Simulation summary

* Ti8CN7 [Fm-3m]: DFT-r2SCAN states at the Fermi level 0.38 per eV per atom
* ZrRhIrAl [F4̄3m]: DFT-r2SCAN states at the Fermi level 0.65 per eV per atom
* Ti₃Co₅B₂ [P4/mbm]: DFT-r2SCAN states at the Fermi level 0.37 per eV per atom
* Pd₂PtAl [I4/mcm]: DFT-r2SCAN states at the Fermi level 0.56 per eV per atom
* GdZnGa [P63/mmc]: DFT-r2SCAN states at the Fermi level 0.52 per eV per atom
* LaNiZn₃ [Cmcm]: DFT-r2SCAN states at the Fermi level 0.56 per eV per atom
* Au₄Ge₂Bi₃ [P1̄]: DFT-r2SCAN states at the Fermi level 0.38 per eV per atom
* HfZr3Al8 [R3m]: DFT-r2SCAN states at the Fermi level 0.20 per eV per atom
* InAs₃ [R3̄m]: DFT-r2SCAN states at the Fermi level 0.20 per eV per atom
* La₆Ir₂AsSe₃ [C2/m]: r2SCAN+rVV10 states at the Fermi level 0.40 per eV per atom
* Rb₃Cu₂MnBr₈ [P3̄m1]: r2SCAN+U+rVV10 states at the Fermi level 0.32 per eV per atom
* CsPaOsO₆ [Imma]: DFT-r2SCAN states at the Fermi level 0.56 per eV per atom
* EuRuTeO₆ [P3̄1c]: DFT-r2SCAN states at the Fermi level 0.52 per eV per atom
* Rh₃PtSi₂ [Pmc2₁]: DFT-r2SCAN states at the Fermi level 0.59 per eV per atom
* Nb₄Ir₅Ga [Pmmm]: DFT-r2SCAN states at the Fermi level 0.67 per eV per atom
* TiTaMo₆ [P4/mmm]: DFT-r2SCAN states at the Fermi level 0.56 per eV per atom